Computed values

Hf2NbC3 in P-3m1 (uniaxially strained by +1.6% along [0001]) was studied in hybrid DFT (HSE06), where its D(E) averaged from about 0.2 eV below to about 0.2 eV above E_F equals 0.204 states/eV per atom, its strain energy E_s equals 4.691 meV atom⁻¹ and its stress along the uniaxial loading direction (positive for tension) equals 7.822 GPa.
Within hybrid DFT (HSE06), Yb2BiTe in R-3m is found to have a D(E) averaged from about 0.2 eV below to about 0.2 eV above E_F of 0.406 states/eV per atom and an average Fermi velocity of 5.204 10⁵ m/s.
Within DFT (LDA), Ti2PdSi2 in Immm is found to have a D(E) averaged from about 0.2 eV below to about 0.2 eV above E_F of 0.730 states/eV per atom.
Within DFT (PBEsol), A15 Ti3Ir (biaxially strained by +2.4% in the (001) plane) is found to have a D(E) averaged from about 0.2 eV below to about 0.2 eV above E_F of 1.236 states/eV per atom, a strain energy E_s of 4.663 meV atom⁻¹ and an avg. in-plane stress (+ = tension) of 2.618 GPa.
Within GAM, Ta3Mo5 in Cmmm is found to have a D(E) averaged from about 0.2 eV below to about 0.2 eV above E_F of 0.536 states/eV per atom.
Within MS-B86bl, SrYGa in P4/nmm is found to have a D(E) averaged from about 0.2 eV below to about 0.2 eV above E_F of 0.538 states/eV per atom.
Within HISS, Ga2NAs in R3m (P = 12 GPa) is found to have a D(E) averaged from about 0.2 eV below to about 0.2 eV above E_F of 0.067 states/eV per atom.
V2CuSi in P4/mmm was studied in hybrid DFT (HSE06), where its D(E) averaged from about 0.2 eV below to about 0.2 eV above E_F equals 0.328 states/eV per atom, its Hill shear modulus equals 58.31 GPa, its Hill Young's modulus E_H equals 159.2 GPa, its C11 equals 225.2 GPa, its C12 equals 220.3 GPa and its C13 equals 135.4 GPa.
Within DFT (r2SCAN), TiZn in P4/mmm is found to have a D(E) averaged from about 0.2 eV below to about 0.2 eV above E_F of 0.964 states/eV per atom, an average Fermi velocity of 3.112 10⁵ m/s, an unscreened plasma energy averaged over polarisation directions of 4.498 eV, a ħω_p,ab of 4.659 eV, a ħω_p,c of 4.158 eV and a product of resistivity and electron mean free path, averaged over directions of 9.063 10⁻¹⁶ Ω m².
TiBiS2 in P-6m2 (+5.4% [11-20]/[0001] shear strain) was studied in DFT (r2SCAN), where its D(E) averaged from about 0.2 eV below to about 0.2 eV above E_F equals 0.279 states/eV per atom, its average Fermi velocity equals 7.112 10⁵ m/s, its spin polarization around the Fermi energy equals 7.06 %, its largest on-site spin moment equals 0.696 Bohr magnetons, its strain energy E_s equals 1.576 meV atom⁻¹ and its tangential stress equals 0.449 GPa.
TaRuAl in P-62m was studied in MS1, where its D(E) averaged from about 0.2 eV below to about 0.2 eV above E_F equals 0.492 states/eV per atom.
Within vdW-DF, CaLiIn5 in P4/mmm is found to have a D(E) averaged from about 0.2 eV below to about 0.2 eV above E_F of 0.487 states/eV per atom.